Calculated properties

dissociation of C7H6O2 into H⁺ and C7H5O2⁻ in aqueous solution, ligand, in any protonation state: benzoate; PBE0-D3(BJ)/SMD//B3LYP-D4 with 12 explicit outer waters (remark: the method's mean absolute error on like measurements is 1.6 log units); pKa value at 25 °C: 3.0
reaction Al(N(CH3)2)(Me-amd)* → Al(Me-amd)* + N(CH3)2* on Al-terminated RuAl(100), Me-amd: N,N'-dimethylacetamidinate; harmonic transition-state theory on optB88-vdW//rev-vdW-DF2 (remark: the same calculation in rev-vdW-DF2 missed its lab check on barriers); lg(k_fwd/s⁻¹) at 200 °C: 3.9; lg(k_fwd/s⁻¹) at 300 °C: 5.7; lg(k_fwd/s⁻¹) at 400 °C: 6.9; log10 of the backward rate constant in site⁻¹ s⁻¹ at 300 °C and unit coverages: 8.1
gaseous MoCl5(SH), name: pentachloro(sulfanyl)molybdenum; binary-encounter-Bethe (BEB) theory on Hartree-Fock orbitals with an ωB97M-V threshold (remark: not checked against measurements; Hartree-Fock's electronic state may differ from DFT's); total ionisation cross section σ_ion for 12 eV electrons: 0.275 Å²; total ionisation cross section σ_ion for 15 eV electrons: 2.49 Å²; total ionisation cross section σ_ion for 20 eV electrons: 7.90 Å²; total ionisation cross section σ_ion for 30 eV electrons: 15.2 Å²; total ionisation cross section σ_ion for 50 eV electrons: 21.2 Å²; total ionisation cross section σ_ion for 70 eV electrons: 22.3 Å²
pristine β-Si3N4(0001), surface Si atom (bonded to 3 N, and to Cl of the adsorbate; 0.3 Å below the adsorbate-free surface's top heavy atom; one of 3 alike) beside the adsorbed product of the step HfCl4 → HfCl3* + Cl*, adsorbed at an areal density of 0.67/nm²; PBEsol ΔSCF on r²SCAN+rVV10 geometries (remark: its lab check passed, but had no case like this; the surface is metastable, as it has a lower form; the product may have lower forms); Si 2p3/2 binding energy (referenced to the vacuum level of the adsorbate-free surface, calibrated to one measured line): 107.92 eV; Si 2p3/2 core-level shift with respect to the substrate line: 1.20 eV
CrB-type AlZr, orientation-averaged, single crystal, diffuse surface scattering (p = 0); PBEsol + a Boltzmann size-effect model (remark: not checked against measurements; its bulk resistivity comes from a calculation that missed its lab check); 295 K resistivity of a 5 nm-thick film: 61.3 micro-ohm cm; 295 K resistivity of a 10 nm-thick film: 51.8 micro-ohm cm; 295 K resistivity of a 20 nm-thick film: 47.2 micro-ohm cm; 295 K resistivity of a 50 nm-thick film: 44.7 micro-ohm cm
HfCo3B2 (space group P6/mmm), r2SCAN structure; HSE06 + Boltzmann transport with a constant mean free path (remark: the same calculation in r2SCAN missed its lab check; the lattice has imaginary phonons at 295 K in one or more functionals; so anisotropic that a polycrystal's value can lie far from the mean); ordinary Hall effect (OHE) coefficient in a weak a-axis magnetic field at 295 K (negative for electrons): -0.009 ×10⁻¹⁰ m³/C; ordinary Hall coefficient R0 in the low-field limit (T = 295 K, H ∥ c, negative for electrons): 2.51 ×10⁻¹⁰ m³/C; orientationally averaged weak-field ordinary Hall coefficient at 295 K: 0.829 ×10⁻¹⁰ m³/C
gas-phase dissociative electron attachment e⁻ + Mo(NtBu)Br2 → Mo(NtBu)Br⁻ + Br; B2GP-PLYP-D3(BJ)//ωB97X-D3(BJ) (remark: not checked against measurements; spin-contaminated); thermodynamic threshold energy at 0 K: 2.42 eV
(0001) face of α-quartz (SiO2), originally adsorbate-free and capped by Si-O-Si bridges, with 7.0 × 10¹⁴ O atoms/cm² each replaced by 2 Cl, surface unit cell of 1.44 nm²; r²SCAN+rVV10 (remark: a rebuilt layer, which a real surface needn't reach); valence-band maximum (VBM) of the upper half-slab on the absolute vacuum scale: -8.28 eV; conduction band edge of the slab's upper half on the absolute (vacuum) scale: -1.69 eV
Co(C3H4N2)(OH)(H2O)4⁺ (aq), octahedral, quartet, ligand bound by 1 ring N, protonated at ring N; ligand, in any protonation state: imidazole; B3LYP-D4/C-PCM with no outer waters; r(Co–N_ring): 2.091 Å; Co–O distance to the hydroxido ligand: 1.953 Å; shortest Co–O(aqua) bond length: 2.213 Å; longest Co–O(aqua) distance: 2.233 Å
C54 TiSi2(001) / 4 atomic planes of W2N (fcc metal with ordered N in half of its octahedral holes)(001) / C54 TiSi2(001) junction, bottom layer first, surface-cell ratio 7:8:7, strain ≤ 2.5%, close-packed rows twisted 14° at the lower interface and 14° at the upper, axes ordered a < b < c; r²SCAN + Landauer transport (remark: this method missed its lab check on sharp joins of pure metals; an idealized interface; a layer is distorted or partly rebuilt); areal resistance: 4.63 fΩ m²; mean electron reflection probability: 70.9 %; Landauer conductance divided by cross-sectional area: 0.1533 ×10¹⁵ S/m²
Ni2Ge (space group P63/mmc), r²SCAN geometry; HSE06 + Boltzmann transport with a constant relaxation time (remark: the same calculation in r2SCAN missed its lab check on Hall coefficients for a constant mean free path; the lattice has imaginary phonons at 295 K in one or more functionals); ordinary Hall effect (OHE) coefficient in a weak a-axis magnetic field at 295 K (negative for electrons): 0.470 ×10⁻¹⁰ m³/C; ordinary Hall coefficient R0 in the low-field limit (T = 295 K, H ∥ c, negative for electrons): 1.73 ×10⁻¹⁰ m³/C; orientationally averaged weak-field ordinary Hall coefficient at 295 K: 0.889 ×10⁻¹⁰ m³/C
H2PO4⁻-induced splitting of Hf(OH)3-OHf(OH)3 (HfO2 model cluster) at its Hf–O bond under aqueous conditions, 3 additional explicit water molecules, 1 M etchant, pathway in which the metal first binds the incoming group; PBE0-D3(BJ)/SMD//B3LYP-D4 (remark: this method missed its lab check; includes the metal's uptake of water; the metal may hold too few waters; forms with a further bridge, which can be much lower, were left out); ΔGPC relative to isolated reactants (T = 25 °C): -58.1 kJ/mol